| Formula | Space group | Case | Method | Remark | Formation energy [eV per atom] | experiment |
|---|---|---|---|---|---|---|
| TiPI | P3m1 | - | MACE-MPA-0 (machine-learned potential) | doubtful: it includes the strain energy of another functional's geometry | -0.59 | - |
| NbWTe4 | Pmn21 | two-dimensional (2D) nanosheet, thickness 1 layer | SevenNet-0 (machine-learned potential) | doubtful: it includes the strain energy of another functional's geometry | -0.34 | - |
| InGaAl2Sb2As2 | Pm | - | r²SCAN | doubtful: it includes the strain energy of another functional's geometry | -0.34 | - |
| HfSnO4 | C2/m | - | PBEsol | doubtful: it includes the strain energy of another functional's geometry | -2.59 | - |
| Y2Sc3AlN6 | C2/m | - | PET-OMat-S (machine-learned potential) | - | -1.66 | - |
| Hf2TiC3 | P-3m1 | - | PET-MAD-S 1.6 (machine-learned potential) | - | -1.08 | - |
| Tl2Ga2SeS3 | Pma2 | - | PBE | doubtful: it includes the strain energy of another functional's geometry | -0.57 | - |
| Ga3PAsSb | P3m1 | - | PBEsol | - | -0.22 | - |
| CoFe2O4 | Fd-3m | - | PBE | doubtful | -1.11 | formation enthalpy = -1089 kJ/mol, or -1.6119 eV/atom (298 K) |
| SrCa2Hg3 | P-3m1 | - | MACE-MPA-0 (machine-learned potential) | - | -0.54 | - |
| L12 Ni3Fe | - | - | PBEsol | - | -0.09 | - |
| CsKSBr3I3 | R3m | - | SevenNet-l3i5+D3(BJ) (machine-learned potential) | - | -1.01 | - |